Calculated properties

Sr2SnO2S2 in C2/m, #12, Br_S defect, 1 in 8 by SevenNet-l3i5 (machine-learned potential) → substitution energy -0.29 eV
LaY2Sc3O9 in P1, #1, Hf_Y defect (site 1 of 2), 1 in 4 by PET-OMat-S+D3(BJ) (machine-learned potential) → substitution energy 0.82 eV
Ag4TiTe4 in I-42m, Hf substituting for Ti, 1 in 4 by GAM → substitution energy -0.38 eV
LaBr2 (lanthanum dibromide), S_Br defect in a sheet, 1 in 24 by r2SCAN (remark: doubtful: the cells may differ in a second way, such as a distortion that only some of them made, so their differences needn't come from the stated change) → substitution energy -0.39 eV